Relaxed structures from a DFT study of Cu on B's site in BAs (F-43m)

They can include metastable forms and reference structures, such as a clean host or a free molecule. Learned potentials proposed many of the starting structures, and made any amorphous part.

A periodic cell (As128B127Cu, charge -1, net moment 1 μB), relaxed in r2SCAN:
256
Lattice="-9.5691 9.5691 9.5691 9.5691 -9.5691 9.5691 9.5691 9.5691 -9.5691" pbc="T T T"
Cu 9.566 9.568 -9.568
B 4.779 4.78 -4.781
B 7.172 7.173 -4.786
As 3.584 3.585 -3.581
As 8.372 3.581 -3.581
As 13.149 3.594 -3.592
As 5.978 5.979 -3.587
As 10.76 5.984 -3.595
As 3.58 8.373 -3.581
As 8.372 8.373 -3.597
As 5.983 10.761 -3.595
As 3.592 13.15 -3.592
B 4.787 2.391 -2.387
B 9.567 2.388 -2.387
B 14.342 2.402 -2.394
B 2.39 4.788 -2.387
B 7.178 4.785 -2.391
B 11.954 4.792 -2.395
B 4.783 7.179 -2.391
B 9.566 7.18 -2.397
B 2.387 9.568 -2.387
B 7.178 9.568 -2.397
B 4.791 11.955 -2.395
B 2.4 14.343 -2.394
As 3.591 1.199 -1.19
As 8.372 1.195 -1.193
As 13.153 1.199 -1.196
As 1.197 3.592 -1.19
As 5.984 3.593 -1.194
As 10.762 3.591 -1.197
As 3.592 5.985 -1.194
As 8.374 5.985 -1.197
As 1.194 8.374 -1.193
As 5.983 8.375 -1.197
As 3.59 10.763 -1.197
As 1.197 13.154 -1.196
B 4.789 0 0.001
B 9.568 0 0.001
B 14.347 0 0.001
B 2.448 2.449 0.017
B 7.178 2.395 0.002
B 11.958 2.395 -0.001
B -0.001 4.79 0
B 4.812 4.813 0.004
B 9.568 4.788 0.001
B 2.394 7.18 0.002
B 7.186 7.187 0.002
B -0.001 9.569 0.001
B 4.787 9.569 0.001
B 2.394 11.959 -0.001
B -0.001 14.348 0.001
As 8.372 -1.195 1.194
As 13.153 -1.199 1.197
As 5.983 1.199 1.197
As 10.764 1.195 1.195
As 15.545 1.198 1.191
As 1.304 1.305 1.242
As 3.628 3.629 1.196
As 8.374 3.591 1.198
As 13.152 3.593 1.195
As 1.197 5.984 1.197
As 5.997 5.998 1.198
As 10.762 5.985 1.198
As -1.196 8.374 1.194
As 3.59 8.375 1.198
As 8.377 8.378 1.2
As 1.194 10.765 1.195
As 5.983 10.763 1.198
As 3.592 13.153 1.195
As 1.197 15.546 1.191
B 9.567 -2.389 2.389
B 2.419 0.02 2.4
B 7.178 0.001 2.392
B 11.959 -0.001 2.392
B 16.715 -0.022 2.401
B 0.019 2.42 2.399
B 4.794 2.402 2.395
B 9.569 2.389 2.389
B 14.35 2.391 2.388
B 2.4 4.795 2.395
B 7.182 4.792 2.397
B 11.958 4.785 2.392
B 0 7.179 2.392
B 4.791 7.183 2.397
B 9.569 7.18 2.398
B -2.39 9.568 2.389
B 2.388 9.57 2.389
B 7.178 9.571 2.398
B -0.002 11.96 2.392
B 4.783 11.959 2.392
B 2.389 14.351 2.388
B -0.023 16.716 2.401
As 8.372 -3.581 3.582
As 13.149 -3.594 3.593
As 1.187 -1.189 3.564
As 5.981 -1.194 3.588
As 10.763 -1.196 3.588
As 15.525 -1.198 3.602
As -1.19 1.188 3.564
As 3.609 1.198 3.601
As 8.373 1.196 3.589
As 13.155 1.194 3.588
As 1.197 3.611 3.601
As 5.987 3.594 3.593
As 10.764 3.581 3.583
As -1.195 5.982 3.588
As 3.592 5.988 3.593
As 8.376 5.984 3.596
As -3.582 8.373 3.582
As 1.195 8.374 3.589
As 5.983 8.377 3.596
As -1.197 10.764 3.588
As 3.58 10.765 3.583
As -3.595 13.15 3.593
As 1.193 13.156 3.588
As -1.199 15.526 3.602
B 4.779 -4.781 4.782
B 9.563 -4.77 4.775
B 2.383 -2.384 4.771
B 7.175 -2.388 4.782
B 11.956 -2.392 4.788
B -0.001 0 4.773
B 4.797 0.004 4.795
B 9.568 0 4.785
B 14.338 -0.005 4.795
B -2.386 2.384 4.771
B 2.395 2.396 4.783
B 7.18 2.393 4.788
B 11.96 2.388 4.782
B -4.782 4.78 4.782
B 0.003 4.799 4.795
B 4.787 4.789 4.789
B 9.572 4.77 4.776
B -2.389 7.177 4.782
B 2.391 7.181 4.788
B 7.184 7.185 4.799
B -4.771 9.564 4.775
B -0.001 9.569 4.785
B 4.769 9.574 4.776
B -2.394 11.957 4.788
B 2.387 11.962 4.782
B -0.006 14.339 4.796
As 8.37 -5.957 5.968
As 5.974 -3.581 5.977
As 10.762 -3.586 5.982
As 3.584 -1.192 5.974
As 8.372 -1.195 5.982
As 1.195 1.196 5.972
As 5.987 1.196 5.987
As 10.764 1.195 5.982
As -1.193 3.585 5.974
As 3.589 3.59 5.982
As 8.374 3.587 5.982
As -3.582 5.976 5.977
As 1.195 5.988 5.987
As 5.983 5.984 5.988
As 10.766 5.958 5.969
As -5.959 8.371 5.969
As -1.196 8.373 5.982
As 3.586 8.375 5.982
As 8.379 8.381 6.007
As -3.588 10.763 5.982
As 1.194 10.765 5.982
As 5.957 10.768 5.969
B 9.547 -7.147 7.169
B 7.166 -4.774 7.175
B 4.776 -2.386 7.174
B 9.567 -2.39 7.178
B 2.388 0.001 7.172
B 7.179 0.001 7.182
B 0 2.389 7.172
B 4.783 2.39 7.178
B 9.569 2.391 7.178
B -2.387 4.777 7.174
B 2.389 4.784 7.178
B 7.177 4.782 7.182
B 9.589 7.149 7.171
B -4.775 7.168 7.175
B 0 7.18 7.181
B 4.781 7.179 7.182
B -7.149 9.548 7.17
B -2.392 9.568 7.178
B 2.389 9.57 7.178
B 7.148 9.59 7.171
As 8.264 -8.263 8.327
As -8.264 8.265 8.327
As 5.939 -5.94 8.374
As 3.57 -3.571 8.372
As 8.369 -3.585 8.373
As 1.19 -1.191 8.371
As 5.977 -1.194 8.373
As -1.192 1.191 8.371
As 3.583 1.194 8.372
As 8.373 1.196 8.376
As -3.572 3.571 8.372
As 1.193 3.584 8.372
As 5.975 3.584 8.375
As -5.941 5.94 8.374
As -1.195 5.978 8.372
As 3.583 5.976 8.375
As 8.37 5.978 8.38
As -3.586 8.37 8.373
As 1.195 8.374 8.376
As 5.976 8.371 8.38
B 7.119 -7.12 9.552
B 4.755 -4.756 9.566
B 2.38 -2.382 9.569
B 7.173 -2.39 9.568
B -0.001 0 9.57
B 4.78 0 9.57
B -2.383 2.382 9.569
B 2.38 2.381 9.571
B 7.173 2.39 9.571
B -4.757 4.756 9.566
B -0.001 4.781 9.57
B 4.755 4.756 9.574
B -7.121 7.12 9.552
B 7.119 7.12 9.588
B -2.391 7.174 9.568
B 2.389 7.174 9.571
As 8.369 -5.977 10.759
As 5.974 -3.584 10.764
As 3.583 -1.194 10.767
As 1.19 1.191 10.769
As 5.977 1.194 10.767
As -1.195 3.585 10.767
As 3.57 3.571 10.767
As 8.369 3.585 10.766
As 5.938 5.94 10.765
As -3.585 5.976 10.764
As 1.193 5.978 10.767
As 8.263 8.264 10.814
As -5.978 8.37 10.76
B 7.177 -4.782 11.957
B 4.783 -2.39 11.961
B 2.388 -0.002 11.967
B -0.003 2.389 11.967
B 4.776 2.386 11.966
B -2.391 4.785 11.961
B 2.385 4.777 11.966
B 7.166 4.774 11.965
B -4.783 7.178 11.957
B 4.772 7.167 11.965
As 5.983 -5.984 13.151
As 3.589 -3.59 13.157
As 1.195 -1.196 13.167
As -1.197 1.196 13.167
As 3.584 1.192 13.165
As -3.591 3.59 13.157
As 1.191 3.585 13.165
As -5.985 5.984 13.151
B 2.395 -2.396 14.357
B -0.001 0 14.367
B -2.397 2.396 14.357
B 2.383 2.384 14.368
As 1.188 1.189 15.575

A periodic cell (As128B127Cu, charge -2), relaxed in r2SCAN:
256
Lattice="-9.5691 9.5691 9.5691 9.5691 -9.5691 9.5691 9.5691 9.5691 -9.5691" pbc="T T T"
As 8.293 8.294 -8.294
B 9.536 7.146 -7.146
B 7.145 9.538 -7.146
As 8.373 5.955 -5.954
As 5.954 8.374 -5.954
B 4.778 4.779 -4.778
B 9.56 4.765 -4.764
B 7.169 7.17 -4.778
B 4.763 9.561 -4.764
As 3.581 3.582 -3.582
As 8.372 3.576 -3.576
As 13.151 3.592 -3.591
As 5.976 5.977 -3.582
As 10.761 5.981 -3.59
As 3.575 8.373 -3.576
As 8.371 8.372 -3.591
As 5.98 10.762 -3.59
As 3.591 13.152 -3.592
B 4.777 2.384 -2.384
B 9.566 2.385 -2.384
B 14.346 2.399 -2.398
B 2.383 4.779 -2.384
B 7.174 4.78 -2.387
B 11.955 4.789 -2.394
B 4.779 7.175 -2.387
B 9.566 7.178 -2.393
B 2.384 9.567 -2.384
B 7.176 9.567 -2.393
B 4.788 11.956 -2.394
B 2.398 14.347 -2.398
As 3.574 1.191 -1.19
As 8.371 1.193 -1.192
As 13.16 1.197 -1.196
As 1.189 3.575 -1.19
As 5.978 3.588 -1.192
As 10.764 3.588 -1.196
As 3.587 5.979 -1.192
As 8.372 5.981 -1.196
As 1.192 8.372 -1.192
As 5.98 8.373 -1.195
As 3.587 10.765 -1.195
As 1.196 13.161 -1.196
Cu 0 0 0
B 4.78 0 0
B 9.568 0 0
B 14.356 0 0.001
B 2.422 2.423 0.032
B 7.175 2.392 0.002
B 11.961 2.392 -0.002
B -0.001 4.781 0.001
B 4.803 4.804 0.009
B 9.568 4.785 0
B 2.39 7.176 0.003
B 7.183 7.184 0.002
B -0.001 9.569 0
B 4.783 9.569 0.001
B 2.39 11.963 -0.001
B -0.001 14.357 0.001
As 3.574 -1.191 1.191
As 8.371 -1.193 1.193
As 13.16 -1.197 1.198
As 5.976 1.197 1.197
As 10.765 1.193 1.193
As 15.562 1.191 1.191
As -1.192 3.575 1.191
As 3.613 3.614 1.195
As 8.372 3.588 1.196
As 13.158 3.588 1.193
As 1.196 5.977 1.198
As 5.992 5.993 1.197
As 10.764 5.981 1.196
As -1.194 8.372 1.193
As 3.587 8.373 1.197
As 8.375 8.376 1.198
As 1.191 10.766 1.193
As 5.98 10.765 1.196
As -1.198 13.161 1.198
As 3.587 13.159 1.193
As 1.189 15.563 1.191
As 1.274 1.275 1.275
B 4.777 -2.384 2.385
B 9.566 -2.385 2.385
B 14.346 -2.399 2.4
B 2.422 0.032 2.423
B 7.175 0.002 2.392
B 11.961 -0.002 2.392
B 0.03 2.423 2.423
B 4.79 2.399 2.399
B 9.57 2.385 2.385
B 14.359 2.384 2.385
B -2.385 4.778 2.385
B 2.398 4.791 2.4
B 7.18 4.789 2.395
B 11.962 4.78 2.388
B 0.001 7.176 2.392
B 4.788 7.182 2.395
B 9.57 7.177 2.394
B -2.386 9.567 2.385
B 2.384 9.571 2.385
B 7.176 9.571 2.394
B -0.003 11.963 2.392
B 4.779 11.963 2.388
B -2.4 14.348 2.4
B 2.383 14.36 2.385
As 3.581 -3.582 3.583
As 8.372 -3.576 3.577
As 13.151 -3.592 3.593
As 1.189 -1.19 3.576
As 5.978 -1.193 3.589
As 10.764 -1.196 3.588
As -1.192 1.19 3.576
As 3.613 1.195 3.615
As 8.372 1.196 3.588
As 13.158 1.193 3.589
As -3.584 3.582 3.583
As 1.194 3.614 3.615
As 5.985 3.592 3.593
As 10.764 3.576 3.577
As -1.194 5.979 3.589
As 3.591 5.986 3.593
As 8.375 5.981 3.591
As -3.577 8.373 3.577
As 1.195 8.373 3.588
As 5.98 8.376 3.591
As -1.197 10.765 3.588
As 3.575 10.766 3.577
As -3.593 13.152 3.593
As 1.191 13.16 3.589
B 4.778 -4.779 4.78
B 9.56 -4.765 4.765
B 2.383 -2.384 4.779
B 7.174 -2.387 4.78
B 11.955 -2.394 4.79
B -0.001 0 4.782
B 4.803 0.008 4.805
B 9.568 0 4.785
B -2.385 2.384 4.779
B 2.398 2.399 4.791
B 7.181 2.394 4.79
B 11.962 2.387 4.781
B -4.78 4.779 4.779
B 0.007 4.804 4.805
B 4.789 4.79 4.791
B 9.576 4.765 4.765
B -2.389 7.175 4.78
B 2.393 7.182 4.79
B 7.184 7.185 4.791
B -4.766 9.561 4.765
B -0.001 9.569 4.785
B 4.763 9.577 4.765
B -2.395 11.957 4.79
B 2.386 11.963 4.78
As 8.373 -5.955 5.955
As 5.976 -3.583 5.978
As 10.761 -3.59 5.981
As 3.587 -1.193 5.979
As 8.372 -1.196 5.982
As 1.196 1.197 5.978
As 5.992 1.196 5.993
As 10.764 1.196 5.982
As -1.194 3.588 5.979
As 3.591 3.592 5.987
As 8.375 3.59 5.981
As -3.584 5.977 5.977
As 1.195 5.993 5.994
As 5.986 5.987 5.987
As 10.763 5.955 5.955
As -5.956 8.374 5.955
As -1.197 8.373 5.982
As 3.589 8.377 5.981
As 8.377 8.378 5.994
As -3.591 10.762 5.981
As 1.195 10.765 5.982
As 5.953 10.764 5.955
B 9.537 -7.146 7.147
B 9.6 7.146 7.147
B -7.147 9.538 7.147
B 7.145 9.601 7.147
B 7.169 -4.778 7.171
B 4.779 -2.387 7.176
B 9.566 -2.393 7.178
B 2.39 0.002 7.176
B 7.183 0.002 7.185
B 0.001 2.392 7.176
B 4.788 2.394 7.182
B 9.57 2.393 7.178
B -2.389 4.78 7.176
B 2.393 4.789 7.182
B 7.184 4.791 7.185
B -4.78 7.17 7.171
B 0.001 7.184 7.185
B 4.789 7.185 7.185
B -2.394 9.567 7.178
B 2.392 9.571 7.178
As 8.293 -8.294 8.294
As -8.295 8.294 8.294
As 5.954 -5.955 8.375
As 3.575 -3.576 8.373
As 8.371 -3.592 8.373
As 1.191 -1.193 8.372
As 5.98 -1.196 8.374
As -1.194 1.193 8.372
As 3.587 1.196 8.374
As 8.375 1.197 8.377
As -3.577 3.576 8.373
As 1.195 3.588 8.374
As 5.98 3.59 8.377
As -5.956 5.955 8.375
As -1.197 5.981 8.374
As 3.589 5.981 8.377
As 8.377 5.994 8.379
As -3.593 8.372 8.373
As 1.196 8.376 8.377
As 5.993 8.379 8.379
B 7.145 -7.146 9.538
B -7.147 7.146 9.538
B 4.763 -4.765 9.562
B 2.383 -2.385 9.568
B 7.176 -2.393 9.568
B -0.001 0 9.57
B 4.783 0 9.57
B -2.386 2.385 9.568
B 2.383 2.385 9.571
B 7.176 2.394 9.572
B -4.766 4.765 9.562
B -0.001 4.784 9.57
B 4.763 4.765 9.578
B 7.145 7.146 9.601
B -2.395 7.178 9.568
B 2.392 7.177 9.572
As 5.98 -3.59 10.762
As 3.586 -1.196 10.765
As 1.191 1.193 10.767
As 5.98 1.196 10.766
As -1.197 3.588 10.766
As 3.575 3.576 10.766
As -3.592 5.981 10.762
As 1.195 5.981 10.765
As 5.954 5.955 10.765
B 4.788 -2.394 11.957
B 2.39 -0.002 11.963
B -0.003 2.392 11.963
B 4.779 2.387 11.964
B -2.395 4.789 11.957
B 2.386 4.78 11.964
As 3.591 -3.592 13.152
As 1.196 -1.197 13.161
As -1.198 1.197 13.161
As 3.587 1.192 13.16
As -3.593 3.592 13.153
As 1.191 3.588 13.16
B 2.398 -2.399 14.348
B -2.4 2.399 14.348
B -0.001 0 14.358
B 2.383 2.384 14.36
As 1.189 1.191 15.563
